DFT results

According to HSE06 hybrid DFT, Ra2IBr7 (P1) (remark: doubtful: it includes the strain energy of another functional's geometry) has a formation energy referenced to the P-1 phases of RaI4 and RaBr4 of -34.62 meV per atom.